Simulation summary

formula & symmetry & system & functional & remark & refractive index & birefringence & experimental value \\
\hline
alpha-Bi$_2$O$_2$(SeO$_3$) & - & - & r²SCAN0 & of the electrons alone, at long wavelengths & 2.04 & 0.113 & - \\
CdCl2-type iron dichloride & - & - & PBE0 & of the electrons alone, at long wavelengths & 1.71 & 0.254 & refractive index 1.567 (lawrencite, at 589 nm) \\
rock-salt rubidium chloride & - & - & DFT (PBEsol) & of the electrons alone, at long wavelengths & 1.55 & 0.000 & refractive index 1.465 (at 10000 nm) \\
kotoite (trimagnesium diborate) & - & - & HSEsol & of the electrons alone, at long wavelengths & 1.65 & 0.0195 & refractive index 1.6537 (at 589 nm, middle principal value, 298 K) \\
CsCl-type caesium bromide & - & - & r²SCAN+rVV10 & of the electrons alone, at long wavelengths & 1.72 & 0.000 & refractive index 1.66 (typical value) \\
orthorhombic I & Cmce & - & revPBE & it relaxed far from the starting structure; of the electrons alone, at long wavelengths & 2.34 & 1.80 & refractive index 3.34 (at 1800 nm) \\
NdAlO3 & R-3c & - & DFT (LDA) & of the electrons alone, at long wavelengths & 2.14 & 0.0289 & - \\
scheelite-type barium molybdate(VI) & - & - & revPBE+D3 & of the electrons alone, at long wavelengths & 1.87 & 0.00798 & - \\
euclase (BeAlSiO$_4$(OH)) & - & - & revPBE & of the electrons alone, at long wavelengths & 1.69 & 0.0182 & refractive index 1.655 (euclase, single crystal, at 589 nm, single value), size of the birefringence 0.02 (euclase, at 589 nm) \\
triclinic BaZnP$_2$O$_7$ (barium zinc diphosphate) & P-1 & - & DFT (PBE) & of the electrons alone, at long wavelengths & 1.71 & 0.0665 & - \\
monoclinic B2 Ba1 Cu1 O5 & C2 & - & DFT (PBEsol) & of the electrons alone, at long wavelengths & 2.04 & 0.552 & - \\
Bi2ZnB2O7 & Pba2 & - & r²SCAN0 & of the electrons alone, at long wavelengths & 1.97 & 0.0615 & - \\
diamond cubic Si & Fd-3m & - & B3LYP & of the electrons alone, at long wavelengths & 3.30 & 0.000 & refractive index 3.48 (at 1550 nm) \\
celestine (strontium sulphate) & Pnma & - & B3LYP & of the electrons alone, at long wavelengths & 1.60 & 0.00825 & refractive index 1.62 (celestite, at 589 nm), size of the birefringence 0.009 (celestite, single crystal, at 589 nm) \\
rock-salt lead monotelluride & - & on the r2SCAN+rVV10 structure & DFT (PBEsol) & on the structure from r²SCAN+rVV10, of the electrons alone, at long wavelengths & 5.41 & 0.000 & refractive index 5.7 (rock salt, 300 K) \\
chalcopyrite zinc germanium diphosphide & - & on the r2SCAN+D4 structure & DFT (r2SCAN) & of the electrons alone, at long wavelengths & 3.24 & 0.0379 & refractive index 3.09 (chalcopyrite), size of the birefringence 0.04 (chalcopyrite, approximate) \\